{"compound": "Mg12S10SeTe", "space_group": "C2", "method": "PET-OMAD-S (machine-learned potential)", "S-wave velocity of the polycrystalline material [km s⁻¹]": 2.572, "θD from elastic constants [K]": 300.7}
{"compound": "Ca2Pb2S3Te", "space_group": "I4/mmm", "method": "DFT-r2SCAN", "S-wave velocity of the polycrystalline material [km s⁻¹]": 2.159, "θD from elastic constants [K]": 237.8}